Task: estimate the r2SCAN+rVV10 result for the band of the rock of CH3 bonded to Al and Ru (the higher in wavenumber of 2 such; one mode per cell) at the reacting site after the step AlMe3 → AlMe2* + Me* on Ru(0001), with a quarter layer of O in hcp hollows (2×2) (1.0 nm² cell) (remark: not checked against measurements; the product may have lower forms).
Answer: infrared band strength per cell for out-of-plane polarisation 0.0 km/mol

Task: estimate the binary-encounter-Bethe (BEB) theory on G0W0 levels//ωB97X-D3(BJ) result for gaseous GaMe2(SiMe3) (name: dimethyl(trimethylsilyl)gallium) (remark: not checked against measurements).
Answer: ionization rate constant K_iz for Maxwellian electrons at T_e = 2 eV 7.4e-16 m³/s, ionization rate constant K_iz for Maxwellian electrons at T_e = 3 eV 5.6e-15 m³/s, ionization rate constant K_iz for Maxwellian electrons at T_e = 5 eV 3.5e-14 m³/s and ionization rate constant K_iz for Maxwellian electrons at T_e = 10 eV 1.7e-13 m³/s

Q: What does r2SCAN meta-GGA give for an O atom (bonded to 3 In and 1 Zn; 2.94 Å from the defect) at an O vacancy holding one H (charge +1; as H on metal; the missing O was bonded to 1 In and 2 Zn; nearest metals Zn at 1.8 Å, In at 2.0 Å, Zn at 2.6 Å, Zn at 3.4 Å and Zn at 3.4 Å) in amorphous phase of In-Ga-Zn-O with 2:1:3 cation stoichiometry (remark: not checked against measurements; a learned potential made the glass; without the cell's charged background, about 0.2 eV higher per unit of positive charge; with the core hole its sign may differ)?
A: The initial-state chemical shift of the O 1s binding energy from its mean in the defect-free film is -0.10 eV and the initial-state O 1s core-level binding energy shift relative to the same atom in the defect-free structure is 0.05 eV.

Task: estimate the r2SCAN meta-GGA result for a Zn atom (bonded to 4 O; 3.91 Å from the defect) (the higher in shift of 2 such) at an O vacancy (charge +2; the missing O was bonded to 1 Ga and 3 Zn; nearest metals Ga at 2.1 Å, Zn at 2.3 Å, Zn at 2.4 Å, Zn at 2.5 Å and Zn at 3.2 Å) in a-Ga-Zn-O (cation ratio Ga:Zn = 1:2) (remark: not checked against measurements; a learned potential made the glass; without the cell's charged background, about 0.2 eV higher per unit of positive charge; with the core hole its sign may differ).
Answer: initial-state chemical shift of the Zn 1s binding energy from its mean in the defect-free film 0.36 eV and initial-state Zn 1s core-level binding energy shift relative to the same atom in the defect-free structure 0.26 eV